{"compound": "Ni3FeSi4", "space_group": "R3", "method": "MACE-MPA-0 (machine-learned potential)", "volume [Å³ per atom]": 10.9}
{"compound": "La2Ag17", "space_group": "R-3m", "system": "with the lattice vectors of La2Zn17", "method": "r²SCAN+SOC", "density of states within about 0.4 eV of the Fermi level [states/eV per atom]": 0.415}
{"compound": "CuZnSn2O6", "space_group": "R3", "method": "DFT-r2SCAN", "density of states within about 0.2 eV of the Fermi level [states/eV per atom]": 0.456, "spin polarisation near the Fermi level [%]": -99.92, "largest spin moment on one atom [μB]": 0.651}
{"compound": "NbWMo2S8", "space_group": "P3m1", "system": "(0001) plane strained biaxially by +0.75%", "method": "PBE+D3(BJ)", "lattice constant a [Å]": 3.210, "lattice constant c [Å]": 23.97, "density [g/cm³]": 5.629, "mean distance to the nearest neighbour [Å]": 2.422, "shortest distance from S to its first shell of neighbours [Å]": 2.412, "longest distance from S to its first shell of neighbours [Å]": 2.447}